Q: What does Stillinger-Weber (force field) give for CdHgZn2Se4 (cadmium mercury zinc selenide) in P3m1 (under 2 GPa)?
A: The frequency of the lowest Γ-point optical mode (negative values denote imaginary frequencies) is 42.16 cm⁻¹.

Q: What does WC give for HfV2N (hafnium vanadium nitride) in P4/nmm (remark: doubtful: it includes the strain energy of another functional's geometry)?
A: The ΔEf is -1.09 eV/atom.

Task: estimate the DFT-r2SCAN result for Ga3Tl2P3S3 in Pm.
Answer: ΔEf -0.38 eV/atom

Task: estimate the PET-OMAD-S (machine-learned potential) result for MgY2Ag in Fm-3m.
Answer: polycrystalline shear modulus in the Voigt-Reuss-Hill approximation 21.55 GPa, E_VRH 56.98 GPa, single-crystal elastic constant C11 67.70 GPa, single-crystal elastic constant C12 46.06 GPa, single-crystal elastic constant C44 34.09 GPa and Hill-averaged Poisson ratio 0.322

Task: estimate the DFT-HSE06 result for intermetallic ScRhPd2 in P4/mmm.
Answer: mean atomic volume 15.4 Å³/atom

Q: What does MACE-MPA-0 (machine-learned potential) give for intermetallic TiRuPtCu in Pmmm?
A: The ΔEf is -0.51 eV/atom.

Q: What does MACE-MPA-0 (machine-learned potential) give for InGaAl2Sb4 (indium gallium aluminum antimonide) in Cm (remark: without LO-TO splitting)?
A: The highest phonon wavenumber at q = 0 (without LO–TO splitting) is 289 cm⁻¹.

Task: estimate the N12-SX result for TiSTe in C2/m.
Answer: calculated Eg 0.00 eV

Task: estimate the PET-OMAD-S (machine-learned potential) result for Nb6BiSb (niobium bismuth antimonide) in Pm-3.
Answer: transverse elastic wave velocity in the polycrystal 2.718 km s⁻¹ and θD from elastic constants 342.8 K

Task: estimate the WC result for LiGeP in R3m (remark: doubtful: it includes the strain energy of another functional's geometry).
Answer: ΔEf -0.34 eV/atom

Q: What does PET-MAD-S 1.6 (machine-learned potential) give for PbAg2Se2 (lead silver selenide) in P-3m1 (remark: without LO-TO splitting)?
A: The highest phonon wavenumber at q = 0 (without LO–TO splitting) is 154 cm⁻¹.

Q: What does PET-MAD-S 1.6 (machine-learned potential) give for Hf2WN3 (hafnium tungsten nitride) in Immm (remark: without LO-TO splitting)?
A: The highest phonon wavenumber at q = 0 (without LO–TO splitting) is 514 cm⁻¹.

Q: What does DFT-HSE06 give for TiSi3C4 in P-4m2 (under 16 GPa)?
A: The calculated Eg is 1.84 eV.

Task: estimate the PET-OMat-S (machine-learned potential) result for Ag2InGaTe4 (silver indium gallium telluride) in I-42m.
Answer: mean atomic volume 33.4 Å³/atom

Q: What does DFT-PBEsol give for L21 InPd2Ti?
A: The bulk elastic modulus is 163 GPa.

Task: estimate the PET-OMAD-S+D3(BJ) (machine-learned potential) result for In3Al2As2Sb3 in Imm2.
Answer: ΔEf -0.06 eV/atom